{"formula": "K₂FeC₄O₄", "sg": "No. 70", "xc": "DFT-r2SCAN", "self-trapped hole (STH) level above E_v [eV]": 1.77, "STH binding energy [eV]": 0.798}
{"formula": "Hf₁₅SiO₃₂", "sg": "No. 1", "xc": "DFT-r2SCAN", "self-trapped hole (STH) level above E_v [eV]": 2.29, "STH binding energy [eV]": 0.882}
{"formula": "Te₃SeO₈", "sg": "No. 2", "xc": "r2SCAN+rVV10", "self-trapped hole (STH) level above E_v [eV]": 1.45, "STH binding energy [eV]": 0.547}
{"formula": "Sr₂CuO₂Cl", "sg": "No. 166", "xc": "DFT-r2SCAN", "self-trapped hole (STH) level above E_v [eV]": 1.13, "STH binding energy [eV]": 0.51}
{"formula": "smithsonite (ZnCO3)", "sg": "R-3c", "xc": "r2SCAN+rVV10", "self-trapped hole (STH) level above E_v [eV]": 1.08, "STH binding energy [eV]": 0.33}
{"formula": "Sm₃ErO₆", "sg": "No. 148", "xc": "DFT-r2SCAN", "self-trapped hole (STH) level above E_v [eV]": 1.27, "STH binding energy [eV]": 0.475}
{"formula": "Cu₄Mo₅O₁₇", "sg": "No. 2", "xc": "DFT-r2SCAN", "self-trapped hole (STH) level above E_v [eV]": 0.16, "STH binding energy [eV]": 0.04}
{"formula": "K₄Hf₅O₁₂", "sg": "No. 164", "xc": "DFT-r2SCAN", "self-trapped hole (STH) level above E_v [eV]": 1.60, "STH binding energy [eV]": 0.51, "STH level depth on oxygen [eV]": 1.60}
{"formula": "LaMoO₅", "sg": "No. 14", "xc": "DFT-r2SCAN", "self-trapped hole (STH) level above E_v [eV]": 2.63, "STH binding energy [eV]": 1.42}
{"formula": "monoclinic La₂SiO₅", "xc": "DFT-r2SCAN", "self-trapped hole (STH) level above E_v [eV]": 1.66, "STH binding energy [eV]": 0.655}
{"formula": "Tl₂ErCl₅", "sg": "No. 62", "xc": "r2SCAN+rVV10", "self-trapped hole (STH) level above E_v [eV]": 1.11, "STH binding energy [eV]": 0.18, "activation energy for hole hopping [eV]": 0.179}
{"formula": "AlAsO₃", "sg": "No. 148", "xc": "r2SCAN+rVV10", "self-trapped hole (STH) level above E_v [eV]": 1.52, "STH binding energy [eV]": 0.36, "STH level depth on oxygen [eV]": 0.00}
{"formula": "Na₂Sb₄O₁₁", "sg": "No. 167", "xc": "DFT-r2SCAN", "self-trapped hole (STH) level above E_v [eV]": 1.90, "STH binding energy [eV]": 0.74, "STH level depth on oxygen [eV]": 1.90}
{"formula": "Zn₃Mo₂O₉", "sg": "No. 11", "xc": "DFT-r2SCAN", "self-trapped hole (STH) level above E_v [eV]": 0.92, "STH binding energy [eV]": 0.36}
{"formula": "Ca₃Sn₂O₇", "sg": "No. 36", "xc": "DFT-r2SCAN", "self-trapped hole (STH) level above E_v [eV]": 1.86, "STH binding energy [eV]": 0.79, "STH level depth on oxygen [eV]": 1.86}
{"formula": "Na₃POS₃", "sg": "No. 36", "xc": "DFT-r2SCAN", "self-trapped hole (STH) level above E_v [eV]": 1.69, "STH binding energy [eV]": 0.63}
{"formula": "Li3AlH6", "sg": "R-3", "xc": "DFT-r2SCAN", "self-trapped hole (STH) level above E_v [eV]": 0.90, "STH binding energy [eV]": 0.353}
{"formula": "HfO2", "sg": "Pbcn", "xc": "DFT-r2SCAN", "self-trapped hole (STH) level above E_v [eV]": 1.93, "STH binding energy [eV]": 0.71, "STH level depth on oxygen [eV]": 1.93}
{"formula": "Cd₂Ta₂O₇", "sg": "No. 12", "xc": "DFT-r2SCAN", "self-trapped hole (STH) level above E_v [eV]": 1.00, "STH binding energy [eV]": 0.333}
{"formula": "LiInSi₂O₆", "sg": "No. 15", "xc": "DFT-r2SCAN", "self-trapped hole (STH) level above E_v [eV]": 2.39, "STH binding energy [eV]": 0.928}
{"formula": "Pb₃TiO₅", "sg": "No. 4", "xc": "DFT-r2SCAN", "self-trapped hole (STH) level above E_v [eV]": 1.01, "STH binding energy [eV]": 0.24}
{"formula": "HfTeO5", "sg": "C2/c", "xc": "DFT-r2SCAN", "self-trapped hole (STH) level above E_v [eV]": 1.72, "STH binding energy [eV]": 0.47}
{"formula": "Sc2O3", "sg": "R-3c", "xc": "DFT-r2SCAN", "self-trapped hole (STH) level above E_v [eV]": 1.59, "STH binding energy [eV]": 0.533}
{"formula": "KNaTe", "sg": "No. 62", "xc": "DFT-r2SCAN", "self-trapped hole (STH) level above E_v [eV]": 0.46, "STH binding energy [eV]": 0.101}